Crystal & Symmetry & Case & Method & Remark & Result \\
\hline
polar orthorhombic HfO$_2$ & Pca2$_1$ & hydrogen interstitial paired with a silicon dopant on a hafnium site, charge 0, spin 1/2, about C1 symmetry, nucleus: H with 1 O at 1.00 Å and 1 Hf at 2.57 Å, part of the defect, 1.88 Å from the atom with the most spin & DD-PBE0 on HSE06 geometries & this charge is never the stable one; the electron may be partly the host's own & isotropic ¹H hyperfine coupling a -2.35 MHz; axial ¹H hyperfine coupling b (A∥ = a + 2b) 35.7 MHz; net spin on the atom (in its Voronoi cell) 0.220 electrons \\
CH$_3$CH$_2$O adsorbed on the Mo(110) surface precovered with 10.7 × 10^14 CO/cm² & - & lateral cell area: 1.12 nm² & rev-vdW-DF2 & - & shortest bond from adsorbate O to surface Mo 2.14 Å; longest C-H bond length within the adsorbate 1.10 Å; C-C bond length within the adsorbate 1.50 Å; C-O bond length within the adsorbate 1.50 Å \\
a-InGaZnO$_4$ (cooling rate 270 K/ps) & - & metal atom (of those within 4 Å) whose 1s level changes most at interstitial H (charge +1) & HSE06 ΔSCF on r²SCAN geometries & not checked against measurements; a learned potential made the glass; some sites include a lasting rearrangement of the glass & scatter (1σ) of the core-level Ga 2p binding-energy shift (over 14 sites where that is Ga) 0.21 eV; scatter (1σ) of the core-level Zn 2p binding-energy shift (over 13 sites where that is Zn) 0.30 eV \\
amorphous In-Ga-O with In:Ga = 1:5 & - & O atom (bonded to 1 In and 2 Ga; 3.18 Å from the defect) at an O vacancy (charge 0; the missing O was bonded to 1 In and 2 Ga; nearest metals Ga at 1.4 Å, In at 2.0 Å, Ga at 2.7 Å, Ga at 2.9 Å and Ga at 3.3 Å) & r²SCAN & such values missed their lab check; a learned potential made the glass & quadrupole coupling C_Q of ¹⁷O 6.03 MHz; field-gradient asymmetry η 0.47 \\
wurtzite BeO & - & potassium dopant on a beryllium site & DD-RSH-CAM & a lower state may be missing; this method missed its lab check on levels & emission width at 300 K (electron capture at charge 0) 0.97 eV \\
F-terminated bixbyite In$_2$O$_3$(111) (3.4 F nm⁻²) & - & reaction In(dmae)2* + F* + Hdmae(g) → In(dmae)3* + HF(g) (dmae = 2-dimethylaminoethoxide) at a top In atom (originally bonded to 3 O and 3 F), A = 1.78 nm² per surface cell & rev-vdW-DF2//r²SCAN+rVV10 & not checked against measurements; a state may be metastable; crowded by its periodic images & reaction energy of the ligand's uptake 0.12 eV \\
Cl diffusion along the Σ11 (113)[1-10] symmetric tilt grain boundary in fcc Rh & - & - & r²SCAN & this method missed its lab check & migration barrier of the pair of substitutional Cl and a vacancy on Rh sites (along [1-10]) 1.66 eV; migration barrier of the pair of substitutional Cl and a vacancy on Rh sites (along [33-2]) 2.22 eV; migration barrier of the Cl interstitial or interstitialcy (along [1-10]) 0.95 eV; migration barrier of the Cl interstitial or interstitialcy (along [33-2]) 1.41 eV \\
2×1-reconstructed Si$_{0.5}$Ge$_{0.5}$(100) surface, one Cl per dimer atom & - & etch step Cl(g) → Cl (on its neighbour Si), with none of the surface's bonds parted (the first reaction of Cl• near the Si-Si back bond of (*Ge)(*GeCl)(*Si)SiCl), A = 1.22 nm² per surface cell & r²SCAN+rVV10 & this method missed its lab check on barriers; another bond may react more easily; its electronic state is in doubt; one random arrangement of the alloy; semilocal DFT tends to lower or remove radicals' barriers; the etchant has already bound at the start; the saddle covers only part of the step; the saddle may be that of another motion & reverse barrier 0.04 eV \\
WSe$_2$ (4 layers, stacking order AbA CaC BcB CbC) & - & stacking listed bottom to top, anions in uppercase & rev-vdW-DF2 & not checked against measurements; sensitive to the choice of valence shells & interlayer binding energy (per interface) 22.66 meV/Å² \\
4H-SiC & P63mc & Al on Si's site next to Al on Si's site, 4H polytype, charge 0, spin 1, on the quasi-cubic site of Si and the quasi-cubic site of Si, about Cs symmetry, nucleus: Si with 4 C at 1.86 to 1.89 Å, 3.57 Å from the atom with the most spin, mean of 2 alike & r²SCAN on HSE06 geometries & the ground state is unsure; probably depends on the cell's size & net spin on the atom (in its Voronoi cell) 0.001 electrons \\
wurtzite ZnO & P63mc & V on Zn's site, charge +1, 2 unpaired electrons, no free-carrier scattering, 1e20 defects/cm³, averaged over directions & HSE06 (partly with r²SCAN force constants) + T-matrix and Boltzmann transport & the same calculation in r2SCAN missed its lab check on dopants that give free carriers; the defect's scattering is probably a little low; leaves out scattering by the defect's spin or reorientation & lattice thermal conductivity at 300 K (with only the defect's force-constant change) 50.0 W/(m K) \\
zinc-blende AlP & F-43m & Cu on Al's site & DD-RSH-CAM & this method missed its lab check on levels & zero phonon line (electron capture at charge 0) 1.86 eV; relaxation energy (electron capture at charge 0) 0.25 eV; mean phonon energy (electron capture at charge 0) 39 meV; lower bound on the Huang Rhys factor (electron capture at charge 0) 6.4; classical barrier to nonradiative capture (electron capture at charge 0) 2.57 eV; emission peak if radiative (electron capture at charge 0) 1.60 eV \\
Si-H cleavage by HF$_2$⁻(aq) in SiH(SiH$_3$)$_2$-H (cluster model for Si) & - & microsolvated with 1 extra H2O, 1 mol·L⁻¹ etchant, associative (via adduct) & DLPNO-CCSD(T)/CBS//B3LYP-D4 plus ωB97M-V/SMD solvation & this method missed its lab check; no saddle was found, so a constrained structure stands in for it; with so few waters the separated reactants lie too high, so the etchant seems too reactive & Gibbs energy of the second transition state relative to the separated reactants (Si-H breaks and H transfer, 25 °C) 92.4 kJ/mol \\
SiO$_2$ on Si$_{0.5}$Ge$_{0.5}$(001) coherently strained to Si & - & Si dangling bond (backed by two Si and one Ge, a centre of the Pb family) with added F near the interface, z = 0.9 Å into Si$_{0.5}$Ge$_{0.5}$, with z = 0 at interface 1 & r²SCAN & one site in one model; the site was built around H, so may be tight; a lower structure may be missing; not checked against measurements & binding energy (positive if bound) relative to interstitial F 8.4 Å into the Si0.5Ge0.5 (Fermi level at the VBM of Si0.5Ge0.5) 2.87 eV; binding energy (positive if bound) relative to interstitial F 8.4 Å into the Si0.5Ge0.5 (Fermi level at mid-gap of Si0.5Ge0.5) 2.82 eV; binding energy (positive if bound) relative to interstitial F 8.4 Å into the Si0.5Ge0.5 (Fermi level at the CBM of Si0.5Ge0.5) 2.40 eV \\
a free-standing (111) film of 6 cation layers cut from cubic (fluorite, Fm-3m) CeO2 & - & 1×2 cell, bare, doped with 2 Y for Ce and 1 O vacancy per 102 Å² cell, dopants in the second cation layer & PBEsol on r²SCAN+rVV10 geometries & the same calculation in r2SCAN+rVV10 missed its lab check & segregation energy from the film's middle (negative if favorable) -0.115 eV per Y \\
alpha-GaN & - & vacancy on the nitrogen sublattice paired with a magnesium dopant on a gallium site, N↑ − N↓ equivalent to 0 μB at q = +2 and 1 μB at q = +1 & HISS & one charge is never the lowest (negative U); such values missed their lab check & emission width at 0 K (electron capture at charge +2) 0.43 eV \\
cubic NiAl intermetallic & Pm-3m & randomly placed Pt atoms on Ni sites, c = 25.0/100 per lattice site, or 50% relative to Ni sites only & LDA on PBEsol geometries & - & density of states at the Fermi level 0.35 states/(eV atom) \\
hydroxylated α-Al$_2$O$_3$(0001) (15.3 bridging OH/nm²) & - & band of the skeletal bend at CH bonded to two C (mixed with the C-C stretch of CH bonded to two C; bend of CH bonded to two C; the highest in wavenumber of 4 such; one mode per cell) at the reacting site after the step O-H* + SiPh(OMe)3 → O-SiPh(OMe)2* + MeOH, A$_{cell}$ = 1.4 nm² & rev-vdW-DF2 & such values missed their lab check in r2SCAN+rVV10; the product may have lower forms & harmonic wavenumber 1026 cm-1 \\
beta-N$_4$Si$_3$ & P6$_3$/m & titanium dopant on a silicon site paired with a magnesium dopant on a silicon site, charge -2, atom: Ti with 4 N at 1.77 to 1.92 Å, part of the defect & PBEsol ΔSCF on r²SCAN geometries & such values missed their lab check, which had only other elements & core-level Ti 2p binding-energy shift (relative to Ti on Si's site at charge 0) -1.35 eV \\
amorphous phase of In-Ga-Zn-O with 4:1:1 cation stoichiometry & - & Zn atom (with a share of the trapped electrons; neighbours O at 1.90, 2.03 and 2.15 Å; nearest metal Ga at 2.41 Å; 1.73 Å from the defect) at an O vacancy (charge 0; the missing O was bonded to 2 In, 1 Ga and 1 Zn; nearest metals Zn at 1.7 Å, Ga at 2.0 Å, In at 2.4 Å, In at 2.6 Å and Ga at 3.2 Å) & HSE06 on r²SCAN geometries & such values missed their lab check; a learned potential made the glass & quadrupole coupling C_Q of ⁶⁷Zn 28.3 MHz; field-gradient asymmetry η 0.49 \\
amorphous Ga-Zn-O with Ga:Zn = 1:1 & - & Ga atom (neighbours O at 1.86, 1.87, 1.88, 2.09 and 2.15 Å; nearest metal Zn at 2.90 Å; 2.61 Å from the defect) at interstitial H (charge +1; as a hydroxyl; nearest metals Ga at 2.4 Å, Zn at 2.6 Å, Zn at 2.6 Å, Ga at 2.6 Å and Zn at 2.7 Å) & LAK on r²SCAN geometries & such values missed their lab check; a learned potential made the glass & quadrupole coupling C_Q of ⁷¹Ga 20.4 MHz; field-gradient asymmetry η 0.14 \\
diffusion of the Al self-interstitial along the coincidence interface of Al3Sc(111) with Ru(0001) & - & 3:13 lattice match, 16.1° rotation, strains of 2.7% and 2.7% in Ru & RPBE & the same calculation in r2SCAN missed its lab check; an idealized interface; may depend on the cell's width; metastable, as the host can rebuild around the defect & segregation energy from the same defect in bulk Al3Sc (negative if bound) -1.48 eV \\
tetragonal (P42/nmc) HfO2 with Y on 12.5% of the cation sites and compensating vacancies on 3.12% of the O sites, with the dopants filling adjacent cation planes in turn, normal to the polar phase's b axis & - & stress-free, Hf28Y4O62 cell & HSE06 on r²SCAN+rVV10 geometries & not checked against measurements; the tetragonal cell is distorted, and is tetragonal only on average & highest filled level relative to the polar Pca21 phase's (aligned at the anions) -0.10 eV; lowest empty level relative to the polar Pca21 phase's (aligned at the anions) 0.48 eV \\
silanol-terminated SiO$_2$ (α-cristobalite, (101) face) with 4.9 single ≡Si–OH sites per nm² & - & C atom (in C6H20HfLaN3O2; bonded to 3 H and N; one of 5 alike) of the adsorbed product of the step La-O-H* + Hf(NMe2)4 → La-O-Hf(NMe2)3* + HNMe2 (earlier: LaCp3 binds at O-H and loses Cp as CpH, then H2O replaces the grafted group's Cp with OH, releasing CpH (twice)), 0.61 nm⁻² coverage & r²SCAN ΔSCF on r²SCAN+rVV10 geometries & not checked against measurements; the product may have lower forms & core-level C 1s binding-energy shift (relative to C bonded to 3 H and N in gaseous Hf(NMe2)4, a mean over 8 such atoms) 0.20 eV; initial-state part of the C 1s shift (relative to C bonded to 3 H and N in gaseous Hf(NMe2)4, a mean over 8 such atoms) 0.72 eV; final-state (screening) part of the C 1s shift (relative to C bonded to 3 H and N in gaseous Hf(NMe2)4, a mean over 8 such atoms) -0.52 eV \\